Q: What does DFT (r2SCAN) give for Ca₆AgIn₂ (space group P4₂/mnm)?
A: The average atomic basin volume of calcium from Bader analysis is 18.5 Å³, the average atomic basin volume of silver from Bader analysis is 37.6 Å³ and the average atomic basin volume of indium from Bader analysis is 67.3 Å³.

Task: estimate the DFT (r2SCAN) result for Ca₃Pd₃Zn₂ (space group Cmcm).
Answer: interband imaginary permittivity ε″ at 3 eV 7.0 and interband imaginary permittivity ε″ at 5 eV 3.6